Computed values

crystal; symmetry; system; functional; remark; minimum optical phonon frequency ω_min at the Γ point (imaginary modes negative) [cm^-1]
inverse Heusler Fe2CoSi; F-43m; -0.75% biaxial strain in the (001) plane; HSE06; doubtful: the cells may be in different spin or electronic states, so their differences needn't come from the stated change; 226.7
Ga₅PN₃Sb; R3m, No. 160; -; PET-OMAD-S (machine-learned potential); -; 28.70